Computed values

Q: What does r2SCAN+SOC give for trigonal Mo2WZrS8 [P3m1]?
A: The density of states within about 0.4 eV of the Fermi level is 0.135 states/eV per atom.

Task: estimate the r2SCAN result for a substitutional cadmium impurity at the antimony site (Cd_Sb) in tetragonal Hf2Sb [I4/mmm] (1 in 16).
Answer: density of states within about 0.4 eV of the Fermi level 0.677 states/eV per atom

Q: What does PBEsol give for a neutral Ge vacancy (site 4 of 7) in Ge7Si4C [Cm] (36-atom cell)?
A: The density of states within about 0.4 eV of the Fermi level is 0.171 states/eV per atom.

Task: estimate the r2SCAN result for a neutral rhodium-site vacancy (V_Rh) in tetragonal GaRhMg4 [I4/mcm] (24-atom cell).
Answer: density of states within about 0.4 eV of the Fermi level 0.365 states/eV per atom

Q: What does r2SCAN give for O substituting for P in ZrFe4P2 [P42/mnm] (1 in 8)?
A: The density of states within about 0.4 eV of the Fermi level is 0.725 states/eV per atom, the spin polarisation near the Fermi level is -23.55 %, the net spin moment of the cell is 30.61 μB and the largest spin moment on one atom is 2.257 μB.

Task: estimate the r2SCAN result for a substitutional indium impurity at the tin site (In_Sn) in monoclinic SnHf5Sb2 [C2/c] (1 in 4).
Answer: density of states within about 0.4 eV of the Fermi level 0.632 states/eV per atom

Task: estimate the r2SCAN result for a neutral scandium-site vacancy (V_Sc) in tetragonal ScY2As2 [P4/mbm] (30-atom cell).
Answer: density of states within about 0.4 eV of the Fermi level 0.621 states/eV per atom

Task: estimate the rVV10 result for a neutral niobium-on-iodine antisite defect (Nb_I) in trigonal VNbI6 [P-31m] (24-atom cell).
Answer: density of states within about 0.4 eV of the Fermi level 0.628 states/eV per atom, spin polarisation near the Fermi level 44.95 %, net spin moment of the cell 5.989 μB and largest spin moment on one atom 2.482 μB

Task: estimate the AM05 result for trigonal CrNbP [P31m].
Answer: density of states within about 0.4 eV of the Fermi level 0.851 states/eV per atom and largest spin moment on one atom 0.002 μB

Task: estimate the TM result for tetragonal Cu5AuPt2 [I4/mmm].
Answer: density of states within about 0.4 eV of the Fermi level 0.431 states/eV per atom

Task: estimate the HSE06 result for a substitutional zirconium impurity at the niobium site (Zr_Nb) in tetragonal NbSr2O4 [I4/mmm] (1 in 5).
Answer: density of states within about 0.4 eV of the Fermi level 0.255 states/eV per atom

Q: What does WC give for tetragonal SnAu4 [I4/m]?
A: The density of states within about 0.4 eV of the Fermi level is 0.297 states/eV per atom.

Task: estimate the r2SCAN result for a neutral Rh interstitial in Mg2RhGa [P63/mmc] (32-atom cell).
Answer: density of states within about 0.4 eV of the Fermi level 0.399 states/eV per atom

Task: estimate the r2SCAN result for Zr substituting for Hf in Hf2Ta2AlC3 [P63/mmc] (25% Zr).
Answer: density of states within about 0.4 eV of the Fermi level 0.241 states/eV per atom

Task: estimate the r2SCAN+SOC result for tetragonal Pt3RuCa2Si4 [P-4m2].
Answer: density of states within about 0.4 eV of the Fermi level 0.358 states/eV per atom

Task: estimate the HISS result for orthorhombic GeS [Amm2].
Answer: density of states within about 0.4 eV of the Fermi level 0.028 states/eV per atom

Task: estimate the BEEF-vdW result for orthorhombic CuAl3W10Ti2 [Fmm2].
Answer: density of states within about 0.4 eV of the Fermi level 0.805 states/eV per atom

Q: What does PBEsol give for super-Cmcm InSb?
A: The density of states within about 0.4 eV of the Fermi level is 0.381 states/eV per atom.

Task: estimate the r2SCAN-L result for a substitutional zirconium impurity at the tin site (Zr_Sn) in cubic BiSnBa2O6 [Fm-3m] (1 in 4).
Answer: density of states within about 0.4 eV of the Fermi level 0.152 states/eV per atom

Task: estimate the rVV10 result for a substitutional magnesium impurity at the vanadium site (Mg_V) in rhombohedral V2O3 (25% Mg).
Answer: density of states within about 0.4 eV of the Fermi level 0.610 states/eV per atom, spin polarisation near the Fermi level 87.54 %, net spin moment of the cell 4.995 μB and largest spin moment on one atom 1.620 μB

Task: estimate the HSE03+SOC result for a substitutional bismuth impurity at the titanium site (Bi_Ti) in trigonal TiSi2 [P3212] (1 in 9).
Answer: density of states within about 0.4 eV of the Fermi level 0.337 states/eV per atom

Task: estimate the r2SCAN result for a substitutional aluminum impurity at the silicon site (Al_Si) in tetragonal Pd2La3Si2N3 [I4/mmm] (1 in 10).
Answer: density of states within about 0.4 eV of the Fermi level 0.319 states/eV per atom

Task: estimate the PBEsol result for tetragonal Rh9WSc2 [P4/mmm].
Answer: density of states within about 0.4 eV of the Fermi level 0.872 states/eV per atom

Q: What does HSE06+D3(BJ) give for orthorhombic NiHfSb [Pmma] (remark: doubtful: the average over energy may be far from the value at the Fermi level itself, and can even change the other way)?
A: The density of states within about 0.4 eV of the Fermi level is 0.441 states/eV per atom.

Q: What does N12 give for a substitutional cadmium impurity at the palladium site (Cd_Pd) (8-fold site) in trigonal Al2Pd4Mg3 [P-3m1] (1 in 16)?
A: The density of states within about 0.4 eV of the Fermi level is 0.348 states/eV per atom.

Q: What does r2SCAN give for a substitutional iridium impurity at the ruthenium site (Ir_Ru) in rhombohedral Ga2ZnRuSc4 [R-3m] (1 in 4)?
A: The density of states within about 0.4 eV of the Fermi level is 0.434 states/eV per atom.

Q: What does r2SCAN-L give for NbV3Mo2Si4 [Amm2]?
A: The density of states within about 0.4 eV of the Fermi level is 0.763 states/eV per atom.

Q: What does HSE06 give for Zr substituting for Ta (site 2 of 2) in Ta3W4Mo [P4/mmm] (1 in 12)?
A: The density of states within about 0.4 eV of the Fermi level is 0.511 states/eV per atom.

Q: What does r2SCAN give for a neutral Zn-on-Al antisite (site 2 of 4) in Sr2Zn3Al5 [P-4m2] (30-atom cell) (remark: doubtful)?
A: The density of states within about 0.4 eV of the Fermi level is 0.342 states/eV per atom.

Task: estimate the PBEsol result for a substitutional platinum impurity at the rhodium site (Pt_Rh) (12-fold site) in tetragonal Rh3YP [I4mm] (1 in 15).
Answer: density of states within about 0.4 eV of the Fermi level 0.569 states/eV per atom

Task: estimate the r2SCAN+SOC result for Pt substituting for Au (next to 10 Au and 2 Ni) in NiAu7 [Fm-3m] (1 in 28) (remark: doubtful).
Answer: density of states within about 0.4 eV of the Fermi level 0.502 states/eV per atom

Q: What does OFR2 give for a substitutional strontium impurity at the yttrium site (Sr_Y) in hexagonal Zn3Ni2Y [P6/mmm] (1 in 6)?
A: The density of states within about 0.4 eV of the Fermi level is 0.587 states/eV per atom.